We ran DFT (r2SCAN) on C15 ScAl2 [Fd-3m] (-1.5% uniaxial strain along [111]) and found that its DOS near E$_{F}$ (about ±0.2 eV) is 0.552 states/eV per atom. As measured, YAlO3 (perovskite, Pnma) has a formation enthalpy of -1813.4 kJ/mol, or -3.7589 eV/atom (298 K). We ran DFT (r2SCAN) on YAlO3 [R32] and found that its formation energy per atom is -3.38 eV atom⁻¹.